Calculated properties

MoVS₄ (P-6m2, No. 187), (0001) biaxial strain, ε = -1.6% by PBE+D3(BJ) → V/N 16.4 Å^3/atom
YNbO4 (P2/c), +1% biaxial strain in the (010) plane by PBEsol → unit-cell parameter a 5.141 Å, b-axis lattice constant 5.345 Å, c lattice constant 5.333 Å, calculated density 5.602 g cm⁻³, mean nearest-neighbour distance 1.974 Å, d_min(Y–first shell) 2.321 Å; vs measured: unstrained YNbO4 (β-fergusonite, C2/c): density 5.57 g/cm³ (calculated from cell)